Computed values

MnNiAl2 (P4/mmm, No. 123) by DFT-r2SCAN → magnetic moment at the Mn site 3.00 μB, magnetic moment at the Al site -0.06 μB
NbAg2Zn3 (P4/mmm) by DFT-r2SCAN → cell volume per atom 16 A^3/atom